First-principles data

Q: What does r2SCAN meta-GGA give for Hf6CsO11N (C2/c)?
A: The bulk modulus K is 44 GPa.

Q: What does r2SCAN meta-GGA give for AlIr3FeLi (P3m1)?
A: The density is 14.27 g/cm^3, the ΔE vs. competing phases is 35 meV/atom, the cohesive energy per atom is 5.70 eV/atom and the electronic DOS g(EF) is 0.31 per eV per atom.

Q: What does HSE06 hybrid DFT give for Ca7Ag24LiF48 (Cm)?
A: The formation energy is -1.91 eV/atom.

Q: What does r2SCAN meta-GGA give for the (2-1-13) surface of SrLaScSiO6 (R3)?
A: The surface energy per unit area is 1.17 J m⁻².

Task: estimate the r2SCAN+rVV10 result for Ca3NF3 (Pm-3m).
Answer: mean atomic volume 15.4 Å³/atom

Q: What does r2SCAN+rVV10 give for Zn3CdO4 (Pmn21)?
A: The density is 6.09 g/cm^3, the ΔE vs. competing phases is 32 meV/atom and the cohesive energy per atom is 3.74 eV/atom.

Q: What does r2SCAN meta-GGA give for a (321)-oriented Ni2SrP4 surface (I4/mmm) (spin polarisation off)?
A: The surface energy per unit area is 0.78 J m⁻².

Q: What does r2SCAN meta-GGA give for Nb2Ta5Te (Pmmm)?
A: The formation energy is -0.08 eV/atom.

Q: What does r2SCAN meta-GGA give for a (11-21)-oriented Ga2Rh3Ca surface (P6/mmm)?
A: The surface energy per unit area is 1.51 J m⁻².

Measurements on SrSeO4 (P21/c) find a density of 4.23 g/cm³ (monoclinic).
Q: What does r2SCAN meta-GGA give for monazite-type strontium selenate?
A: The density is 4.38 g/cm^3, the ΔE vs. competing phases is -141 meV/atom and the cohesive energy per atom is 4.47 eV/atom.

Task: estimate the HSE06 hybrid DFT result for VNd7O4Se8 (Pbam) (remark: 4f levels left out).
Answer: calculated band-gap energy 2.29 eV

Task: estimate the the study of a defect in DD-RSH-CAM (with r2SCAN's lattice and size correction) result for the V_O defect in TaSr2TlO6 (P21/c).
Answer: donor ionisation energy EC − ED calculated with DD-RSH-CAM 2.01 eV and min(ET − EV, EC − ET) for the deepest defect level in DD-RSH-CAM 2.01 eV